Computed values

alpha-Pt$_3$Nb, r2SCAN structure, axes a < c < b
functional: LAK + Boltzmann transport with a constant mean free path
remark: the same calculation in r2SCAN missed its lab check; so anisotropic that a polycrystal's value can lie far from the mean
effective carrier density derived from the magnitude of the averaged Hall coefficient at 295 K: 2.14 ×10²² cm⁻³
Hall mobility μ$_H$ at 295 K per nanometer of mean free path: 1.92 cm²/(V s)

polar orthorhombic (space group No. 29) ZrO$_2$ with Al on 6.25% of cation sites, compensating V_O on 1.56% and uncompensated V_O on 1.56% of O sites, stress-free, one quasi-random Zr30Al2O62 cell
functional: DFT (PBEsol)
remark: not checked against measurements
unit-cell parameter a: 5.231 Å
unit-cell dimension along the b axis: 5.027 Å
c lattice parameter: 5.045 Å

the aqueous equilibrium [Sb(OH)3] + NH3 ⇌ [Sb(NH3)(OH)3]
functional: DLPNO-CCSD(T)/CBS//B3LYP-D4 plus ωB97M-V/SMD solvation with no outer waters
remark: not checked against measurements, and ωB97M-V/SMD's mean absolute error on binding constants is 8.1 log units
decimal logarithm of the equilibrium constant K at 25 °C: -3.5

(Al, Nb) co-doped SrHfO$_3$ perovskite (1 Al and 1 Nb on Hf sites per 8 f.u.), lowest arrangement found, stress-free, space group P-1, pseudocubic axes a ≤ b ≤ c
functional: PBEsol on r²SCAN+rVV10 geometries
remark: this method missed its lab check
electronic contribution to the permittivity along a: 4.54
ε$_∞$ (E ∥ b): 4.53
optical permittivity ε$_∞$ along c: 4.54

As in place of one N atom in the top plane of the TiN(100) surface, As relaxes off the site
functional: rev-vdW-DF2
remark: this method missed its lab check on pure metals
substitution energy (As taken from gaseous AsH3 minus 3/2 H2, N returned to gaseous NH3 minus 3/2 H2): -0.55 eV

protolytic elimination of HCl from TiCl$_4$ + HI to form TiCl$_3$I in the gas phase
functional: CCSD(T)//ωB97X-D3(BJ)
remark: the same calculation in ωB97M-V missed its lab check on activation energies; its basis overbinds saddles with such heavy atoms, so the barrier is probably too low
activation enthalpy ΔH‡ at 298 K for the singlet pathway from isolated reactants: 64.6 kJ/mol

β-Si$_3$N$_4$(0001) (NH$_2$: 6.0 nm⁻², NH: 6.0 nm⁻²), band of the scissor of NH2 bonded to Si (5 modes per cell) at the reacting site before the step N-H* + Hf(NMe2)4 → N-Hf(NMe2)3* + HNMe2, 1.5 nm² cell
functional: rev-vdW-DF2
remark: such values missed their lab check in r2SCAN+rVV10
mean harmonic wavenumber weighted by IR intensity: 1482 cm⁻¹

Ir(cyclo-C(CHCH$_3$)CHCHCHCH)* → Ir* + cyclo-C(CHCH$_3$)CHCHCHCH* on Ir(111)
functional: harmonic transition-state theory on optB88-vdW//rev-vdW-DF2
remark: the same calculation in rev-vdW-DF2 missed its lab check on barriers
log₁₀ of the forward rate constant k$_f$ (s⁻¹) at 200 °C: 0.7
log₁₀ of the forward rate constant k$_f$ (s⁻¹) at 300 °C: 2.7
log₁₀ of the forward rate constant k$_f$ (s⁻¹) at 400 °C: 4.2
log10 of the reverse rate constant in s⁻¹ at 300 °C, per site at unit coverages: 3.7

polar orthorhombic HfO$_2$ (S.G. 29, Pca21), 1.56% O site vacancies, uncompensated, (111) film at +2% biaxial strain, Hf32O63 cell, uniform polarization reversal with oxygen crossing the cation planes, through Pbcm
functional: r²SCAN+rVV10
transition-state volume per cation: 33.10 Å3
calculated band-gap energy (at the transition state): 2.40 eV

H2 adsorbed on Ru/Si-terminated CsCl-type RuSi(110)
functional: rev-vdW-DF2
adsorption zero-point energy difference, adsorbed minus free state: 0.11 eV
net atoms-in-molecules (AIM) charge of the adsorbate: -0.02 e
Δφ on adsorption at 0.97 nm² per adsorbate: -0.27 eV
highest-frequency harmonic mode of the adsorbate: 2519 cm⁻¹

otherwise H-covered Si(001)-2×1 with rebonded SB steps, reaction SiH4(g) → SiH3* + H* (dissociative adsorption) at the two atoms of the upper terrace's last dimer (bare Si and bare Si), 4.73 nm² cell
functional: HSE06-D3(BJ)//r²SCAN+rVV10 with a ωB97M-V cluster correction
remark: r2SCAN+rVV10 missed its lab check on barriers
activation barrier relative to the adsorbed state: 0.30 eV
apparent activation energy (TS relative to the separated reactants): -0.01 eV
reverse barrier height E$_b$,rev: 2.33 eV
overall reaction barrier, maximum energy rise from any state to a subsequent state: 0.30 eV

SiH$_3$ on the bare cobalt (0001) surface, coverage 1.19 per nm², intact
functional: RPBE
minimum Si-Co distance between adsorbate Si and surface Co: 2.26 Å

clean RuAl(110) surface, O atom (in CHO2; bonded to C, and to Al and Ru of the surface) of reacted HCOOH (split into CHO2 (on Al and Ru) and H (on Ru)), coverage 1.00 per nm²
functional: PBEsol ΔSCF on r²SCAN+rVV10 geometries
remark: its lab check passed, but had no case like this; other products may be lower
O 1s binding energy (referenced to the Fermi level, calibrated to one measured line): 531.46 eV

aqueous [AgCl(H2O)2], distorted T-shaped, singlet
functional: B3LYP-D4/C-PCM with no outer waters
d(O–H) of the most positively charged hydrogen: 0.971 Å
zero point energy E$_{ZP}$: 124.3 kJ/mol
CN of Ag: 3

α-AlF$_3$ (space group R$\bar{3}$c), Sb replacing Al
functional: r2SCAN meta-GGA
antimony Bader net charge at a total defect charge of +2: 3.49 e
antimony Bader net charge at a total defect charge of +1: 2.90 e
antimony Bader net charge at a total defect charge of 0: 2.38 e
antimony Bader net charge at a total defect charge of -2: 0.99 e

gaseous SiMe(NC4H8), name: methyl(pyrrolidino)silicon
functional: B2GP-PLYP-D3(BJ)//ωB97X-D3(BJ)
remark: not checked against measurements
vertical ionization potential: 7.75 eV
adiabatic ionisation potential (AIP): 7.31 eV